First-principles data

| compound | symmetry | method | result | experimental value |
|---|---|---|---|---|
| Cu₂Ta₃ZrHf₂ | I4mm, #107 | r2SCAN | density 12.80 g/cm^3; mean NN distance 2.815 Å; length of lattice vector a 4.279 Å; c lattice constant 15.84 Å; average distance d_avg from Zr to the 13 nearest atoms 3.019 Å; average distance d_avg from Ta to the 13 nearest atoms 2.990 Å | - |
| SrFe2Sb2 | P-3m1 | PBEsol | density 6.372 g/cm^3; mean NN distance 2.659 Å; length of lattice vector a 4.024 Å; c lattice constant 8.228 Å; average Fe-site bond length (7 nearest neighbors) 2.623 Å | - |
| Zn₃PbS₄ | P4̄3m, #215 | r2SCAN | density 4.785 g/cm^3; mean NN distance 2.430 Å; length of lattice vector a 5.692 Å; average Pb-site bond length (4 nearest neighbors) 2.754 Å | - |
| ZnAgPdSc | F4̄3m, #216 | r2SCAN | density 8.140 g/cm^3; mean NN distance 2.781 Å; length of lattice vector a 6.422 Å; average Ag-site bond length (8 nearest neighbors) 2.781 Å | - |
| NiAuHf₂ | Amm2, #38 | r2SCAN | density 14.09 g/cm^3; mean NN distance 2.684 Å; length of lattice vector a 4.191 Å; unit-cell edge length b 3.376 Å; c lattice constant 10.21 Å; average Au-site bond length (9 nearest neighbors) 2.789 Å | - |
| TiO₂ (titania) | I4/mmm, #139 | PBEsol | density 1.774 g/cm^3; mean NN distance 1.805 Å; length of lattice vector a 10.05 Å; c lattice constant 5.916 Å; average Ti-site bond length (4 nearest neighbors) 1.805 Å | TiO2 (rutile, P42/mnm): density = 4.23 g/cm³ (from specific gravity) |
| Ni₂Ag₂AsP | P4mm, #99 | r2SCAN | density 8.096 g/cm^3; mean NN distance 2.394 Å; length of lattice vector a 3.858 Å; c lattice constant 6.049 Å; d_avg (Ag site to first-shell neighbours) 2.904 Å | - |
| Y₁₀BC | C2/m, #12 | PBEsol | density 4.621 g/cm^3; mean NN distance 2.969 Å; length of lattice vector a 29.79 Å; unit-cell edge length b 3.506 Å; c lattice constant 6.289 Å; conventional unit-cell parameter β 93.79 deg | - |
| SnIn₃La₂ | Cm, #8 | r2SCAN | density 7.183 g/cm^3; mean NN distance 3.088 Å; length of lattice vector a 12.03 Å; unit-cell edge length b 4.742 Å; c lattice constant 7.692 Å; conventional unit-cell parameter β 128.7 deg | - |
| MgBa₄Te₅ | R3̄m, #166 | r2SCAN | density 5.015 g/cm^3; mean NN distance 3.396 Å; length of lattice vector a 4.833 Å; c lattice constant 59.50 Å; average Ba-site bond length (6 nearest neighbors) 3.494 Å | - |
| Zn₂ScGe | P4/mmm, #123 | r2SCAN | density 6.318 g/cm^3; mean NN distance 2.789 Å; length of lattice vector a 3.944 Å; c lattice constant 4.196 Å; average Sc-site bond length (12 nearest neighbors) 2.849 Å | - |
| ZrTaC₂ | R3m, #160 | PBEsol | density 10.22 g/cm^3; mean NN distance 2.242 Å; length of lattice vector a 3.166 Å; c lattice constant 16.63 Å; average Zr-site bond length (6 nearest neighbors) 2.361 Å | - |
| Zn₅HgCdS₇ | R3m, #160 | r2SCAN | density 4.839 g/cm^3; mean NN distance 2.356 Å; length of lattice vector a 3.895 Å; c lattice constant 67.74 Å; average S-site bond length (4 nearest neighbors) 2.400 Å | - |
| Al₇P₂Sb₅ | R3m, #160 | r2SCAN | density 3.811 g/cm^3; mean NN distance 2.540 Å; length of lattice vector a 4.226 Å; c lattice constant 72.66 Å; average Al-site bond length (4 nearest neighbors) 2.593 Å | - |
| Be2Si | Fm-3m | r2SCAN | density 2.078 g/cm^3; mean NN distance 2.287 Å; length of lattice vector a 5.282 Å; average Be-site bond length (4 nearest neighbors) 2.287 Å | - |
| Zr₂In₂Ag₂Te₅Se | Pm, #6 | r2SCAN | density 6.320 g/cm^3; mean NN distance 2.889 Å; length of lattice vector a 8.936 Å; unit-cell edge length b 4.142 Å; c lattice constant 9.994 Å; conventional unit-cell parameter β 107.2 deg | - |
| Pd₂P₄S₅O₇ | P1, #1 | r2SCAN | density 3.391 g/cm^3; mean NN distance 1.725 Å; length of lattice vector a 4.426 Å; unit-cell edge length b 5.140 Å; c lattice constant 13.12 Å; average distance from O to the nearest atom 1.560 Å | - |
| YCsSe₂ | R3̄m, #166 | r2SCAN | density 4.830 g/cm^3; mean NN distance 3.074 Å; length of lattice vector a 4.246 Å; c lattice constant 25.09 Å; average Y-site bond length (6 nearest neighbors) 2.900 Å | - |
| PdRb₂Cl₂FBr | Amm2, #38 | HSE06 | density 3.404 g/cm^3; mean NN distance 2.446 Å; length of lattice vector a 4.224 Å; unit-cell edge length b 9.841 Å; c lattice constant 10.49 Å; average distance from F to the nearest atom 2.031 Å | - |
| ReSSe | C2/m, #12 | r2SCAN+rVV10 | density 8.901 g/cm^3; mean NN distance 2.446 Å; length of lattice vector a 13.07 Å; unit-cell edge length b 3.138 Å; c lattice constant 5.446 Å; conventional unit-cell parameter β 96.95 deg | - |
| Zr₃S₂Se₂Te₂ | P3m1, #156 | r2SCAN+rVV10 | density 5.239 g/cm^3; mean NN distance 2.682 Å; length of lattice vector a 3.809 Å; c lattice constant 18.94 Å; d_avg (Zr site to first-shell neighbours) 2.684 Å | - |
| Y2Ag2Se3S | Cm | HSE06 | density 5.380 g/cm^3; mean NN distance 2.650 Å; length of lattice vector a 15.28 Å; unit-cell edge length b 4.167 Å; c lattice constant 7.140 Å; conventional unit-cell parameter β 115.9 deg | - |
| LaRuP | P63/mmc | r2SCAN | density 7.265 g/cm^3; mean NN distance 2.627 Å; length of lattice vector a 4.058 Å; c lattice constant 8.685 Å; average Ru-site bond length (3 nearest neighbors) 2.343 Å | - |
| ZnV₄C₂P | P6̄m2, #187 | r2SCAN | density 5.867 g/cm^3; mean NN distance 2.157 Å; length of lattice vector a 2.995 Å; c lattice constant 11.81 Å; average Zn-site bond length (12 nearest neighbors) 2.865 Å | - |